First-principles data

DFT-LDA gives the (100) surface of orthorhombic AlGaAs2 in #44 (film 3.7 angstroms in thickness) a work function of 5.48 eV.
HSE gives a (001)-cut slab of PdNb8 (slab thickness ca. 14 Å, Miller indices {110} in the underlying cubic lattice, Zr substitution at the outermost Nb positions) a work function of 4.42 eV.
GGA-PBEsol predicts that a (001)-cut slab of BiZnTi (thickness ≈ 14 Å, indexed as {001} in the underlying tetragonal cell, Sb substituted for the outermost Bi) has a work function of 4.43 eV.
HSE predicts that the (110) surface of Y5Pd4Ga in P4/mmm (7.4 Å film) has a work function of 3.31 eV.
BEEF-vdW predicts that the (11-20) surface of rhombohedral AlGaIrCa in #160 (film 17.1 angstroms in thickness) has a work function of 4.22 eV.
HSE gives the (100) surface of HfAgGe2 in P4/nmm (3.8 Å film) a work function of 4.56 eV.
optB88-vdW gives the (001) surface of monoclinic VNb2C2 in #12 (film 16.5 angstroms in thickness) a work function of 3.36 eV.
GGA-PBEsol predicts that the (110) surface of tetragonal CrNbN in #129 (film 8.5 angstroms in thickness) has a work function of 3.85 eV.
r²SCAN gives the (110) surface of cubic InCuCoNb in #216 (film 4.3 angstroms in thickness) a work function of 4.44 eV.
optB88-vdW predicts that the (010) surface of orthorhombic RuTaSi in #62 (film 5.8 angstroms in thickness) has a work function of 4.54 eV.
vdW-DF3-opt2 predicts that the (010) surface of monoclinic Sc5S6 in #12 (film 5.4 angstroms in thickness) has a work function of 3.78 eV.
HSE predicts that the (311) surface of L12 InPt3 in #221 (film 7.2 angstroms in thickness) has a work function of 4.90 eV.
GGA-PBEsol gives the (001) surface of tetragonal NiTa in #129 (film 11.5 angstroms in thickness) a work function of 4.59 eV.
GGA-PBEsol predicts that the (110) surface of tetragonal PbCa in #123 (film 5.0 angstroms in thickness) has a work function of 2.77 eV.
r²SCAN gives the (10-10) surface of hexagonal MoHf5N6 in #189 (film 4.6 angstroms in thickness) a work function of 3.83 eV.
vdW-DF2 gives the (110) surface of tetragonal ZnAg3Y4 in #123 (film 12.6 angstroms in thickness) a work function of 3.71 eV.
r²SCAN gives a (11-20)-cut slab of Zn2Zr3La2 (thickness t ≈ 8 Å (ordered-cell indices)) a work function of 3.33 eV.
HSE gives the (101) surface of Hf2Co2Au in P4/mbm (10.2 Å film) a work function of 3.67 eV.
GGA-PBEsol predicts that the (100) surface of tetragonal Cu3Ag4 in #107 (film 5.6 angstroms in thickness) (remark: doubtful: the cells may differ in a second way, such as a distortion that only some of them made, so their differences needn't come from the stated change) has a work function of 4.55 eV.
MVS predicts that the (110) surface of tetragonal AgPdSr2 in #123 (film 7.9 angstroms in thickness) has a work function of 2.65 eV.
DFT-LDA gives a (11-20)-cut slab of Pd2AsTe (approximately 8 Å thick) a work function of 5.05 eV.
r²SCAN gives the (100) surface of monoclinic Sn5Se5S in #12 (film 18.3 angstroms in thickness) a work function of 5.19 eV.
r²SCAN predicts that the (110) surface of V2MoMn in Fm-3m (8.3 Å film) has a work function of 4.71 eV.
r²SCAN predicts that a (101)-cut slab of Mn2WTa3 (slab thickness ca. 12 Å, Miller indices {310} in the underlying cubic lattice, Fe substitution at the outermost Mn positions) (remark: doubtful) has a work function of 4.21 eV.
HSE gives the (11-20) surface of trigonal Ag2PdY3 in #164 (film 7.5 angstroms in thickness) a work function of 3.19 eV.
GGA-PBEsol gives the (100) surface of Ta6WMo in I4/mmm (9.1 Å film) a work function of 4.77 eV.
WC predicts that a (10-10)-cut slab of GaZn2Y (~7 Å thick, indexed on the ordered crystal's axes, outermost Y replaced by La) has a work function of 2.90 eV.
rMS-RPBEl predicts that the (001) surface of monoclinic Ni7Nb2 in #12 (film 11.7 angstroms in thickness) has a work function of 4.93 eV.
GGA-PBEsol gives a (11-20)-cut slab of InZr2N (~10 Å thick, indexed on the ordered crystal's axes, outermost In replaced by Al) a work function of 3.29 eV.
GGA-PBEsol gives the (11-20) surface of CoAuSn6 in R-3 (12.6 Å film) a work function of 4.17 eV.
HSE predicts that the (100) surface of tetragonal Ni5Pt4 in #139 (film 11.7 angstroms in thickness) (remark: doubtful: the cells may be in different spin or electronic states, so their differences needn't come from the stated change) has a work function of 4.47 eV.
sX-LDA predicts that the (11-20) surface of rhombohedral B2PSb in #160 (film 5.2 angstroms in thickness) has a work function of 5.65 eV.